{"compound": "isolated neutral Ag–Os atom pair", "system": "collision treated classically, repulsive wall only, lowest state found, as a function of relative translational energy", "method": "scalar-relativistic r²SCAN", "remark": "not checked against measurements", "diffusion cross section at 100 eV [Å²]": 5.20, "diffusion cross section at 300 eV [Å²]": 3.42, "diffusion cross section at 1000 eV [Å²]": 2.03, "diffusion cross section at 3000 eV [Å²]": 1.15}
{"compound": "amorphous TiO2 with 4.1 OH per nm²", "system": "reaction O-H* + Ti(NMe2)4 → O-Ti(NMe2)3* + HNMe2 (Ti(NMe2)4 = tetrakis(dimethylamido)titanium) at a full inhibitor layer of aniline (bound by aniline + OH* → C6H6N* + H2O; 2.7 per nm²), 1.46 nm² cell, gas at 10 Pa", "method": "transition-state theory on r²SCAN+rVV10", "remark": "not checked against measurements; one patch of a glass that a learned potential made; the top may be a constrained point on the way into the layer; with estimated vibrations", "activation energy for reaction out of the adsorbed state from the Arrhenius equation at 250 °C [eV]": 0.36, "log10 A (s⁻¹), reaction from the adsorbed state, 250 °C": 8.1, "log10 of the forward rate constant from the adsorbed state (s⁻¹) at 250 °C": 4.6, "log10 of the probability of reaction per gas-surface collision at 250 °C": -4.4}
{"compound": "gas-phase dissociation Si(OMe)(OEt)⁺ → Si(OMe)⁺ + OEt", "method": "ωB97M-V//ωB97X-D3(BJ)", "remark": "not checked against measurements; a structure keeps a stray imaginary mode", "ΔE_diss(0 K) [eV]": 2.32}
{"compound": "gaseous SiMe(SiH3)⁻", "system": "doublet, anion of: methyl(silyl)silicon", "method": "ωB97X-D3(BJ)", "silicon–carbon distance (centre to ligand) [Å]": 1.966, "Si-Si internuclear distance [Å]": 2.345, "C-Si-Si angle (at the central atom) [degrees]": 94}
{"compound": "the gas-phase dissociation IrH2Cl2 → IrH2Cl + Cl", "method": "r²SCAN-D4//ωB97X-D3(BJ)", "remark": "not checked against measurements", "bond strength (BDE, 0 K) [eV]": 3.68}
{"compound": "the gas-phase dissociation SiF3(NHtBu) → SiF3 + NHtBu", "method": "ωB97M-V//ωB97X-D3(BJ)", "remark": "not checked against measurements", "bond strength (BDE, 0 K) [eV]": 4.95}
{"compound": "(2×1)-reconstructed Si(100) carrying one H on every dimer atom", "system": "etch step H2O2(g) → H2O (near the surface, with no covalent bond to it) + O (on its neighbour Si and a further Si), with the surface's Si-Si parted (the first reaction of H2O2 near the Si-Si back bond of (*Si)2(*SiH)SiH), surface area of 1.18 nm² per cell", "method": "HSE06-D3(BJ)//r²SCAN+rVV10 with a CCSD(T) cluster correction", "remark": "not checked against measurements", "E_ads before reaction (negative = bound) [eV]": -0.25, "E(product) − E(separated reactants) [eV]": -5.06}
{"compound": "(111)-oriented polar orthorhombic Hf0.5Zr0.5O2 (space group Pca2_1) between short-circuited (0001)-oriented ruthenium electrodes", "system": "6 cation planes thick, ordered alloy, hcp Ru strained to fit the film, abrupt single-domain model, polarization counted from cubic fluorite, with 1/4 O added for each outermost cation at its top interface, at the top electrode", "method": "PBEsol on r²SCAN+rVV10 geometries", "remark": "the same calculation in r2SCAN+rVV10 missed its lab check; includes any change in the interface's bonding", "electron barrier change ΔΦ_n upon polarization switching (away from the electrode minus toward it) [eV]": -0.06}
{"compound": "isolated neutral Na–Sn atom pair", "system": "lowest-energy state found, zero impact parameter, as a function of c.m. collision energy", "method": "scalar-relativistic PBE0", "remark": "not checked against measurements", "classical turning point at 1000 eV [Å]": 0.510, "classical turning point at 3000 eV [Å]": 0.3408}
{"compound": "anatase TiO2:Gd,H (1 Gd replacing Ti, 1 interstitial H, 8-formula-unit cell)", "system": "most stable of the configurations tested, unstressed, P1 space group", "method": "r²SCAN+rVV10", "remark": "not checked against measurements; 4f levels left out", "oxygen character of the valence-band-edge states": 0.96, "Ti-projected weight of the conduction band edge": 0.97}
{"compound": "isolated W adatom on a pseudomorphic Au monolayer on Ru(0001)", "method": "transition-state theory on PBEsol with r²SCAN+rVV10's prefactor", "remark": "not checked against measurements; the adatom is metastable, as it's lower once it enters or rearranges the surface; functionals disagree on its spin; the added element's arrangement is assumed; only a scale, as the barrier is under 3 kT", "hopping rate per path in the easiest direction at 400 °C [s⁻¹]": 1.9e+11}
{"compound": "amorphous InGaZnO4 quenched at 3 K/ps", "system": "O atom (bonded to 2 In, 1 Ga and 1 Zn; 3.90 Å from the defect) at an O vacancy holding one H (charge -1; as H on metal; the missing O was bonded to 2 In, 1 Ga and 1 Zn; nearest metals In at 1.3 Å, In at 2.1 Å, Ga at 2.3 Å, Zn at 2.7 Å and Ga at 3.4 Å)", "method": "LAK on r²SCAN geometries", "remark": "such values missed their lab check; a learned potential made the glass; metals trap two of the electrons, and in HSE06 such forms are almost never as stable as charge +1", "NQCC C_Q for ¹⁷O [MHz]": -3.17}
{"compound": "reaction CH2CHCHCO* + O* → CHCHCHCO* + OH* on the Rh(211) surface", "method": "rev-vdW-DF2", "length of the breaking C-H bond in the transition state [Å]": 1.33, "H-O bond length in the transition state (forming bond) [Å]": 1.27, "absolute value of the transition-state imaginary frequency, frozen slab [cm^-1]": 1381, "q_Bader(ads) at the TS [e]": -1.16, "zero-point energy contribution to the forward activation barrier [eV]": -0.17}
{"compound": "the gas-phase ion-pair formation e⁻ + InCl(NH3) → In(NH3)⁺ + Cl⁻ + e⁻", "method": "PBE0-D3(BJ)//ωB97X-D3(BJ)", "remark": "not checked against measurements", "thermochemical threshold E_th(0 K) [eV]": 5.95}
{"compound": "gaseous W(CO)3⁺", "system": "doublet, cation of: tricarbonyltungsten", "method": "B2GP-PLYP-D3(BJ)//ωB97X-D3(BJ)", "E_el(quartet) − E_el(doublet) [eV]": 0.42}
{"compound": "transformation of Si(OH)(CH3)(SiH3)2 plus H2O2 into Si(OH)(CH3)(SiH3)(OSiH3) plus H2O under aqueous conditions", "system": "1 molar in pure water, molecules treated as undissociated, explicit solvent omitted", "method": "DLPNO-CCSD(T)/CBS//B3LYP-D4 plus ωB97M-V/SMD solvation", "remark": "checked against only a few measurements", "G(products) − G(reactants) at 25 °C [kJ/mol]": -543.3}